Task: estimate the r2SCAN+rVV10 result for the ligand transfer F* + SiCl4 → Cl* + SiFCl3, which hands Cl to a top Ti atom (originally bonded to 4 O and 2 F) on fluorinated anatase TiO2(101), with 10.3 F per nm² (1.16 nm² cell) (remark: this method missed its lab check on barriers).
Answer: E(TS) − E(adsorbed state) 1.36 eV, ETS relative to the separated reactants 1.00 eV, reverse barrier from the adsorbed products 1.71 eV and overall barrier height with desorption, max(Ej − Ei) for state j after state i 1.36 eV

Q: What does PBEsol + dilute-defect thermodynamics with r2SCAN vibrations give for antisite Si on the Ti sublattice in TiSi in Pnma (remark: not checked against measurements)?
A: The lg cd at thermal equilibrium, 400 °C, stoichiometric material, cd per lattice site is -22.7, the lg cd at thermal equilibrium, 400 °C, +0.2 at.% Si off stoichiometry, cd per lattice site is -2.7 and the lg cd at thermal equilibrium, 400 °C, +0.2 at.% Ti off stoichiometry, cd per lattice site is -43.3.

Q: What does r2SCAN+rVV10 give for ZrO2:Zn (9.38 cat%) in the monoclinic P21/c phase with compensating V_O on 4.69% of sites (stress-free, one quasi-random Zr29Zn3O61 cell) (remark: not checked against measurements)?
A: The pseudocubic short-axis length is 5.149 Å, the intermediate pseudo-cubic cell parameter is 5.159 Å and the length of the longest pseudocubic cell edge is 5.307 Å.

Task: estimate the optB88-vdW//rev-vdW-DF2 result for the reaction Ru(chd)(CO)3* → Ru(CO)3* + chd* on Ru(0001) (chd: 1,3-cyclohexadiene) (remark: the same calculation in rev-vdW-DF2 missed its lab check; only an estimate, as no saddle converged).
Answer: forward activation barrier from the adsorbed reactant 1.49 eV and TS energy vs. gas-phase reactant -1.96 eV

Q: What does RPBE//rev-vdW-DF2 give for the CCCC adsorbate on Ir(211) (remark: the same calculation in rev-vdW-DF2 missed its lab check)?
A: The reaction energy of formation from gaseous CH4 and gaseous H2 is 7.33 eV.

Task: estimate the PBEsol result for Mg-Ti co-doped wurtzite GaN with 8.33% Mg and 8.33% Ti on the cation sites ((0001) film at -2% biaxial strain, one quasi-random Ga40Mg4Ti4N48 cell, single domain) (remark: the same calculation in r2SCAN+rVV10 missed its lab check).
Answer: piezoelectric charge constant d33,f of a clamped film, perpendicular to the film plane 1.78 pm/V

Task: estimate the HSE06 on r2SCAN geometries result for an O atom (bonded to 1 Ga and 2 Zn at 1.84 to 1.91 Å) in a-InGaZnO4 obtained at a quenching rate of 3 K ps⁻¹ (defect-free, quenched sample 4) (remark: such values missed their lab check; a learned potential made the glass).
Answer: NQCC C_Q for ¹⁷O 5.98 MHz

Q: What does transition-state theory on ωB97M-V//r2SCAN+rVV10 give for the reaction Mo(CO)6 → Mo(CO)5* + CO at a full inhibitor layer of (dimethylamino)trimethylsilane (bound by SiMe3(NMe2) + H* → SiC3H9* + C2H7N; 2.7 per nm²) on a-Al2O3 (7.2 OH/nm²) (1.11 nm² cell, gas at 10 Pa) (remark: not checked against measurements; from a constrained structure, not a true saddle; one patch of a glass that a learned potential made; the separated products may be too high; the slab has a lower form; with estimated vibrations)?
A: The log10 of the site-normalized net reaction rate in s⁻¹ at 150 °C, with competing channels neglected is -16.0, the log10 of the site-normalized net reaction rate in s⁻¹ at 250 °C, with competing channels neglected is -13.0 and the log10 of the site-normalized net reaction rate in s⁻¹ at 350 °C, with competing channels neglected is -11.0.

Task: estimate the rev-vdW-DF2 result for the step Ni(CH3C(O)CHC(CH2)O)* → Ni* + CH3C(O)CHC(CH2)O* on the (111) face of NiSi, Ni/Si-terminated (remark: this method missed its lab check).
Answer: forward activation barrier from the adsorbed reactant 0.76 eV

Task: estimate the PBEsol + Boltzmann transport result for Cu3Sn in P63/mmc (remark: the same calculation in r2SCAN missed its lab check).
Answer: a-axis phonon-limited resistivity at 373 K 9.33 μΩ-cm, ρc(373 K), phonon-limited 7.82 μΩ-cm and ρph,avg at 373 K (average over directions) 8.77 μΩ-cm

Q: What does LAK + defect scattering theory give for off-center N on the Si site in VSi2 in P6222 (remark: not checked against measurements; only the initial slope, as a whole at.% may add far less)?
A: The direction-averaged residual resistivity per atomic percent in the dilute limit is 75.0 μΩ cm per at.%.

Task: estimate the r2SCAN ΔSCF result for an O atom (neighbours Ga at 1.85 Å (which has 4 O), Zn at 1.93 Å (4 O), Zn at 1.99 Å (4 O), Zn at 2.13 Å (4 O)) in amorphous indium gallium zinc oxide with an atomic ratio of In:Ga:Zn = 1:3:6 (defect-free, quenched sample 4) (remark: not checked against measurements; a learned potential made the glass).
Answer: ΔEB(O 1s) with respect to the pristine-film O average 0.26 eV

Task: estimate the transition-state theory on r2SCAN+rVV10 result for the reaction MoCl5 → MoCl4* + Cl* at a full inhibitor layer of acetic acid (bound by AcOH → C2H3O* + O* + ½ H2; 3.9 per nm²) on clean Mo(110) (1.54 nm² cell, gas at 10 Pa) (remark: not checked against measurements; from a constrained structure, not a true saddle; with estimated vibrations).
Answer: log10 of the site-normalized net reaction rate in s⁻¹ at 250 °C, with competing channels neglected 4.1, log10 of the site-normalized net reaction rate in s⁻¹ at 400 °C, with competing channels neglected 4.1 and log10 of the site-normalized net reaction rate in s⁻¹ at 550 °C, with competing channels neglected 4.0

Task: estimate the binary-encounter-Bethe (BEB) theory on Hartree-Fock orbitals with an ωB97M-V threshold result for gaseous TeF4 (name: tellurium tetrafluoride) (remark: not checked against measurements).
Answer: σ_max (total electron-impact ionization) 6.96 Å² and incident electron energy at maximum ionization cross section 115 eV

Task: estimate the HSE06 ΔSCF on r2SCAN+rVV10 geometries result for a Cl atom (in Cl2Si; bonded to Si; one of 2 alike) of reacted SiCl2 (inserted into a surface Si-Si bond) on H-terminated Si(100)-(2×1) (one H per dimer atom) (coverage 0.85 per nm²) (remark: not checked against measurements; other products may be lower).
Answer: Cl 2p3/2 binding energy minus that of Cl bonded to Si in gaseous SiCl2 -2.21 eV

Task: estimate the HSE06 result for H at an interstitial site in amorphous In-Ga-Zn oxide (In:Ga:Zn = 2:3:1 at. ratio) (174-atom sample no. 3, Fermi level at the conduction band minimum, against ½H2) (remark: a learned potential made the glass; the activation energy is too high, to judge by measurements).
Answer: E_f + Em (lowest formation energy, long-range migration barrier), q = +1 0.53 eV

Task: estimate the ωB97X-D3(BJ) result for the gas-phase ligand exchange WH2Cp2 + Al(CH3)2Cl → WHCp2Cl + AlH(CH3)2.
Answer: ΔS_rxn at 298 K and 1 bar 1.5 J/(mol K) and ΣZPE(products) − ΣZPE(reactants) -3.3 kJ/mol

Q: What does RPBE//rev-vdW-DF2 give for cleavage of SiHCH3* into CH3* and SiH* on PtSi(011) terminated by Si (axis convention b < a < c) (remark: a stray imaginary mode, so a lower structure may lie near)?
A: The forward activation barrier from the adsorbed reactant is 1.20 eV.

Q: What does harmonic transition-state theory on optB88-vdW//rev-vdW-DF2 give for the reaction Cu(Me-amd)* → Cu* + Me-amd* on Al-terminated θ-CuAl2(001) (Me-amd: N,N'-dimethylacetamidinate) (remark: the same calculation in rev-vdW-DF2 missed its lab check on barriers; no saddle, as the path falls straight to the products)?
A: The log10 kf(200 °C) in s⁻¹ is 8.4, the log10 kf(300 °C) in s⁻¹ is 8.9, the log10 kf(400 °C) in s⁻¹ is 9.3 and the log10 of the reactive sticking probability at 300 °C is 0.0.

Q: What does r2SCAN+rVV10 give for one In atom on free-standing monolayer h-BN with a four-atom hole (one N and its three neighbours) whose 6 rim atoms each carry one H (remark: not checked against measurements)?
A: The penetration barrier through the sheet from the landing site is 1.63 eV.

Q: What does B3LYP-D4/C-PCM with no outer waters give for aqueous [Cd(C3H2O4)(H2O)6] (distorted capped trigonal prismatic, singlet, ligand bound by 1 carboxyl O; ligand, in any protonation state: malonate)?
A: The harmonic wavenumber of the highest-frequency mode is 3838 cm^-1.

Q: What does r2SCAN-D4//PBE0-D3(BJ) give for the gas-phase reaction PH2(hmds) → PH + SiMe3(NHSiMe3) (hmds: bis(trimethylsilyl)amido) (remark: not checked against measurements)?
A: The heat of reaction at 298 K (ΔH, negative if exothermic) is 188.4 kJ/mol.

Q: What does ωB97X-D3(BJ) give for gaseous HOCH2CH2OH⁺ (doublet, cation of: ethylene glycol)?
A: The internuclear distance of the C–O bond is 1.319 Å, the internuclear distance of the O–H bond is 0.970 Å, the internuclear distance of the C–H bond is 1.090 Å and the C–C distance is 1.895 Å.

Q: What does HSE06 give for interstitial Na in monoclinic As2Se3 in P21/c (with the pure elements as reservoirs) (remark: a lower state may be missing; not checked against measurements)?
A: The midgap formation energy is -1.24 eV, the favored charge state for the Fermi level at the gap center is 1 e and the energy of formation for net charge +1 with the electron chemical potential at the VBM is -2.27 eV.

Q: What does r2SCAN+SOC give for LaNiSb in P63/mmc (r2SCAN structure)?
A: The ρ₀λ product along a (constant mean free path approximation) is 31.6 ×10⁻¹⁶ Ω m², the c-axis ρ₀λ figure of merit in the constant-mean-free-path approximation is 80.2 ×10⁻¹⁶ Ω m² and the constant-mean-free-path ρλ (harmonic mean over the three principal axes) is 39.6 ×10⁻¹⁶ Ω m².

Q: What does transition-state theory on PBEsol with r2SCAN+rVV10's prefactor give for a single Cu adatom on Cu(110) with 3% in-plane biaxial compression (remark: not checked against measurements)?
A: The site-to-site jump frequency per path along the second-easiest direction at 25 °C is 1.1e-08 s⁻¹, the site-to-site jump frequency per path along the second-easiest direction at 100 °C is 0.00015 s⁻¹, the site-to-site jump frequency per path along the second-easiest direction at 250 °C is 7.9 s⁻¹ and the site-to-site jump frequency per path along the second-easiest direction at 400 °C is 3200 s⁻¹.

Task: estimate the scalar-relativistic r2SCAN result for the nickel–platinum neutral-atom pair in isolation (lowest electronic state found, spin-unrestricted).
Answer: S² expectation value at an internuclear distance of 1.4 Å 2.02, S² expectation value at an internuclear distance of 1.5 Å 2.02, S² expectation value at an internuclear distance of 1.6 Å 2.02, S² expectation value at an internuclear distance of 1.8 Å 2.01 and S² expectation value at an internuclear distance of 2 Å 2.02

Q: What does ωB97M-V//r2SCAN+rVV10 give for the ligand transfer F* + NbCl5 → Cl* + NbFCl4, which hands Cl to a top Zn atom (originally bonded to 4 F and 1 O) on surface-fluorinated wurtzite ZnO(10-10), θ(F) = 11.9 nm⁻² (1.34 nm² cell) (remark: r2SCAN+rVV10 missed its lab check on barriers; a higher saddle may lie on the way; a ligand has nearly transferred in the adsorbed state; a lower path may exist; much of the barrier may be the way back from a partly reacted state; the surface is metastable, as it has a lower form)?
A: The E(TS) − E(adsorbed state) is 0.26 eV.

Task: estimate the r2SCAN result for an O vacancy near the interface of amorphous ZrO2 on amorphous Al2O3 (0.3 Å into the amorphous Al2O3 from interface 2, at a site bonded to 1 Al + 2 Zr) (remark: one site in one model; one charge is only metastable; the defect moves or rebonds away from this site; not converged with the cell's size; a lower structure may be missing; the same calculation in HSE06 missed its lab check).
Answer: (+2/+1) charge transition level above the VBM of amorphous ZrO2 4.98 eV

Q: What does PBE0-D3(BJ) give for the gas-phase reaction Hf(OtBu)4 + H2O → Hf(OH)(OtBu)3 + tBuOH (remark: not checked against measurements; the saddle lies below the separated products; the reactants first form a complex; the barrier from the reactants' complex may be much higher)?
A: The single-step enthalpy of the transition state relative to separated reactants at 298 K is -13.9 kJ/mol and the Eyring activation entropy of one step at 298 K and 1 bar, with separated reactants as reference is -207 J/(mol K).

Task: estimate the ωB97M(2)//PBE0-D3(BJ) result for the gas-phase reaction Lu(OEt)3 → LuH(OEt)2 + MeCHO (remark: not checked against measurements; the saddle lies below the separated products).
Answer: ΔH^‡(298 K), single step 128.1 kJ/mol

Q: What does r2SCAN + a Boltzmann size-effect model give for B19 AuCd in Pmma ((001) top surface, current along [010], single crystal with fully diffuse surfaces) (remark: not checked against measurements; its bulk resistivity comes from a calculation that missed its lab check)?
A: The electrical resistivity at T = 295 K for a square cross-section interconnect line with 5 nm width is 26.0 μΩ-cm, the electrical resistivity at T = 295 K for a square cross-section interconnect line with 10 nm width is 17.1 μΩ-cm and the electrical resistivity at T = 295 K for a square cross-section interconnect line with 20 nm width is 12.5 μΩ-cm.